r²SCAN+rVV10 with HSE06 band edges run on BiSbTe3 [P2/m], Co incorporated on the Bi sublattice, ordered phase of the alloy (remark: an unsure finite-size correction; a charge may not be stable; such peaks were too low in GaN; this method missed its lab check on levels) finished: emission peak if radiative (hole capture at charge -2) = 0.34 eV
ωB97M-V//ωB97X-D3(BJ) run on gas-phase protolysis Pt(CH3)2(cod) + CH3SH → Pt(CH3S)(CH3)(cod) + CH4, cod: 1,5-cyclooctadiene (remark: this method missed its lab check on activation energies) finished: activation enthalpy at 298 K (from separated reactants, singlet path) = 106.3 kJ/mol
r²SCAN run on niobium arsenide [I41md], suspended (112)-oriented film, 1.13 nm in thickness,, asymmetric slab of 10 atomic layers, ordered H adlayer of 3.2 atoms/nm² on the Nb-terminated top surface, T = 300 K, transport along [11-1] (remark: not checked against measurements; magnetic here, unlike the bulk, perhaps spuriously; functionals differ widely on its moments; very sensitive to the Fermi level) finished: ballistic conductance per width = 0.928 G₀/nm, ballistic conductance per cross-sectional area = 0.0635 ×10¹⁵ S/m², ratio to the bulk's ballistic conductance per area = 2.14, ratio to the bulk's conductivity (at the same constant relaxation time) = 1.11, share of the ballistic conductance in the majority spin channel = 89 %, ratio to the clean film's ballistic conductance (along the same crystal direction) = 0.876
HSE run on α-Al2O3 [R-3c], Cl on O's site next to Ge on Al's site, charge -1, spin 1/2, about C1 symmetry, nucleus: Cl with 3 Al at 2.12 to 2.22 Å and 1 Ge at 2.65 Å, part of the defect, 2.65 Å from the atom with the most spin (remark: the isotropic part lacks core polarization; in a test radical the isotropic part was over 25% off the all-electron value) finished: isotropic ³⁵Cl hyperfine coupling a = 36.2 MHz, axial ³⁵Cl hyperfine coupling b (A∥ = a + 2b) = 4.37 MHz
r²SCAN+rVV10 run on adsorbate-free Si(111) (2×2) surface with adatoms and rest atoms, surface Si atom (bonded to 3 Si, and to Mo of the adsorbate; 1.2 Å below the adsorbate-free surface's top heavy atom) beside reacted MoO2Cl2 (split into ClMoO2 (on Si) and Cl (on Si)), adsorbate coverage of 0.65 per nm² (remark: the real surface's full reconstruction is left out; other products may be lower) finished: shortest bond length Si-Si = 2.37 Å, longest bond length Si-Si = 2.39 Å, bond length Si-Mo (to the adsorbate) = 2.47 Å
r²SCAN on HSE06 geometries run on monoclinic hafnia, N incorporated on the O sublattice neighboring Ba incorporated on the Hf sublattice, charge +2, spin 1/2, on the O site with 3 Hf at a mean 2.08 Å, about C1 symmetry, nucleus: Ba with 9 O at 2.32 to 3.16 Å and 1 N at 2.85 Å, part of the defect, 2.85 Å from the atom with the most spin (remark: the isotropic part lacks core polarization) finished: isotropic ¹³⁷Ba hyperfine coupling a = 15.3 MHz, axial ¹³⁷Ba hyperfine coupling b (A∥ = a + 2b) = 2.21 MHz
optB88-vdW//rev-vdW-DF2 run on reaction SiH(CH3)3* → SiH(CH3)2* + CH3* on Ir(111) precovered with 1.9 hfac per nm², 1.61 nm² cell, hfac: hexafluoroacetylacetonate (remark: the same calculation in rev-vdW-DF2 missed its lab check on clean surfaces' barriers; the barrier may be too high, as the path starts above the reactants' lowest state; the clean surface's value is doubtful; the clean surface's cell may differ in width; further bonds break past the saddle) finished: energy of the transition state less that on the clean surface, both relative to the gas = 0.56 eV
transition-state theory on HSE06-D3(BJ)//r²SCAN+rVV10 run on β-Si3N4(0001) with 6.0 NH2 and 6.0 NH per nm², etch step (*N)2(*NH)Si(OCH3) + H2O(g) → (*N)2(*NH)Si(OH) + CH3OH(g) (H2O replacing OCH3), 1.50 nm² cell (remark: r2SCAN+rVV10 missed its lab check on barriers; a lower path may exist) finished: log10 of the rate of crossing the barrier in s⁻¹ (from the gas at 1 Torr, per free site, 25 °C) = -33.5, log10 of the rate of crossing the barrier in s⁻¹ (from the gas at 1 Torr, per free site, 250 °C) = -18.4, log10 of the rate of crossing the barrier in s⁻¹ (from the gas at 1 Torr, per free site, 600 °C) = -10.3, log10 of the rate constant of crossing the barrier in s⁻¹ (from the adsorbed state, 25 °C) = -30.1, log10 of the rate constant of crossing the barrier in s⁻¹ (from the adsorbed state, 250 °C) = -12.1, log10 of the rate constant of crossing the barrier in s⁻¹ (from the adsorbed state, 600 °C) = -2.5